1. Ni2Mn2GeTe in I-42d, no. 122: r2SCAN meta-GGA cell volume per atom 16.0 Å³ per atom
2. CoFe3B3 in Pnma, no. 62: r2SCAN meta-GGA cell volume per atom 8.6 Å³ per atom
3. Ir3MnO8 in Immm, no. 71: r2SCAN meta-GGA computed electronic band gap 0.00 eV
4. RhVS3 in R3m: r2SCAN+rVV10 density ρ 4.86 g/cc, energy relative to competing phases 48 meV per atom, cohesive energy of the solid 4.90 eV per atom
5. Te2Se in P63mc, no. 186: r2SCAN+rVV10 density ρ 6.07 g/cc, energy relative to competing phases 56 meV per atom, cohesive energy of the solid 2.53 eV per atom
6. Ru3B4 in P63/mmc, no. 194: r2SCAN meta-GGA density ρ 8.61 g/cc, energy relative to competing phases -4 meV per atom, cohesive energy of the solid 6.60 eV per atom, DOS at the Fermi level 0.23 per eV per atom
7. NiGe2 in Fm-3m, no spin: r2SCAN meta-GGA density ρ 7.39 g/cc, cohesive energy of the solid 4.25 eV per atom, DOS at the Fermi level 0.338 per eV per atom
8. GeBO2 in C2, no. 5: HSE06 hybrid DFT computed direct gap Eg^dir 0.72 eV